According to DFT (PBEsol), Se on the As site in trigonal InB<sub>2</sub>P<sub>2</sub>As (P3m1) (substitution level 1/4) has a DOS within ~0.4 eV of E<sub>F</sub> of 0.256 states/eV per atom.

At the MVS level, Ta on the Ti site in L12 TiIr<sub>3</sub> (Pm-3m) (substitution level 1/8) shows a DOS within ~0.4 eV of E<sub>F</sub> of 0.529 states/eV per atom.

According to r2SCAN+rVV10, Se on the S site in triclinic Sc<sub>3</sub>Te<sub>2</sub>S<sub>2</sub> (P-1) (substitution level 1/10) has a DOS within ~0.4 eV of E<sub>F</sub> of 0.329 states/eV per atom.

At the DFT-LDA level, Hf2Ag7Au (Amm2) shows a DOS within ~0.4 eV of E<sub>F</sub> of 0.499 states/eV per atom and an E<sub>mix</sub> (ref. HfAu<sub>4</sub> and HfAg<sub>4</sub>, both I4/mmm) of 14.23 meV atom⁻¹.

At the HSE03 level, orthorhombic TiNb<sub>6</sub>Ga (Amm2) shows a DOS within ~0.4 eV of E<sub>F</sub> of 0.909 states/eV per atom.

At the DFT-LDA level, Co on the Fe site (site 4 of 4) in tetragonal Fe<sub>4</sub>PtPd<sub>2</sub>Ni<sub>3</sub> (P4mm) (with 25% cobalt) shows a DOS within ~0.4 eV of E<sub>F</sub> of 1.005 states/eV per atom, a spin polarisation near the Fermi level of -49.02 %, a total magnetization of the cell of 12.7 μB and a largest on-site spin moment of 2.741 μB.

According to OFR2, a neutral Rh vacancy in hexagonal Ta<sub>4</sub>Rh<sub>3</sub> (P6/mmm) (28-atom simulation cell) has a DOS within ~0.4 eV of E<sub>F</sub> of 0.793 states/eV per atom.

At the HSE06 hybrid DFT level, a neutral Au vacancy (5-fold site) in tetragonal Y<sub>2</sub>PdAu<sub>3</sub>Ga<sub>4</sub> (P-4m2) (30-atom simulation cell) shows a DOS within ~0.4 eV of E<sub>F</sub> of 0.407 states/eV per atom.

At the HSE06 hybrid DFT level, Au on the Mo site in trigonal Mo<sub>2</sub>C (P-31m) (substitution level 1/18) (remark: doubtful: the cell isn't fully relaxed) shows a DOS within ~0.4 eV of E<sub>F</sub> of 0.436 states/eV per atom.

At the DFT (PBEsol) level, Mo on the Pd site (10-fold site) in orthorhombic Pd<sub>3</sub>S (Cmcm) (substitution level 1/24) shows a DOS within ~0.4 eV of E<sub>F</sub> of 0.560 states/eV per atom.

According to DFT (PBEsol), Ca3Ag4Al7 (P-1) has a DOS within ~0.4 eV of E<sub>F</sub> of 0.389 states/eV per atom.

According to HISS, Ba6In2O (P21/c) has a DOS within ~0.4 eV of E<sub>F</sub> of 0.843 states/eV per atom.

At the r2SCAN meta-GGA level, I on the Se site (site 3 of 4) in 6R-TaSe<sub>2</sub> (substitution level 1/16) shows a DOS within ~0.4 eV of E<sub>F</sub> of 0.433 states/eV per atom.

At the DFT-LDA level, a neutral Y vacancy (18-fold site) in monoclinic Y<sub>3</sub>Cu<sub>9</sub>Al<sub>2</sub> (C2/m) (28-atom simulation cell) shows a DOS within ~0.4 eV of E<sub>F</sub> of 0.511 states/eV per atom.

At the r2SCAN meta-GGA level, monoclinic BaMgSnAs<sub>2</sub> (Cc) shows a DOS within ~0.4 eV of E<sub>F</sub> of 0.104 states/eV per atom.

According to HSE06 hybrid DFT, Zn2Al3 (P-3m1) has a DOS within ~0.4 eV of E<sub>F</sub> of 0.318 states/eV per atom.

At the r2SCAN+SOC level, tetragonal TaRu<sub>3</sub>Al<sub>2</sub> (P4/mmm) shows a DOS within ~0.4 eV of E<sub>F</sub> of 0.378 states/eV per atom.

According to r2SCAN-L, Cd substituting for Pd in Zr2PdAu3 (P4mm) (1 in 4) has a DOS within ~0.4 eV of E<sub>F</sub> of 0.507 states/eV per atom.

At the rMS-RPBEl level, trigonal TaSn<sub>2</sub>S<sub>3</sub>Se<sub>3</sub> (P3m1) shows a DOS within ~0.4 eV of E<sub>F</sub> of 0.227 states/eV per atom.

At the HSE06 hybrid DFT level, Zn on the Pd site in tetragonal Y<sub>2</sub>CoPdC (P4/mmm) (substitution level 1/6) shows a DOS within ~0.4 eV of E<sub>F</sub> of 0.349 states/eV per atom.

According to HSE06 hybrid DFT, monoclinic In<sub>2</sub>Pd<sub>4</sub>SnSbBi<sub>2</sub> (Cm) has a DOS within ~0.4 eV of E<sub>F</sub> of 0.323 states/eV per atom and an E<sub>mix</sub> (ref. InPd<sub>2</sub>SnBi and InPd<sub>2</sub>SbBi, both C2/m) of 0.629 meV atom⁻¹.

According to HSE06 hybrid DFT, Mn on the Ru site in tetragonal Zr<sub>3</sub>RuRh<sub>2</sub> (P4/mmm) (substitution level 1/4) has a DOS within ~0.4 eV of E<sub>F</sub> of 0.586 states/eV per atom.

According to OFR2, a neutral Ca vacancy in CaPdCd (Pnma) (24-atom cell) has a DOS within ~0.4 eV of E<sub>F</sub> of 0.397 states/eV per atom.

At the r2SCAN+rVV10 level, a neutral Se vacancy (4-fold site) in Co4InSe8 (F-43m) (26-atom cell) shows a DOS within ~0.4 eV of E<sub>F</sub> of 0.539 states/eV per atom.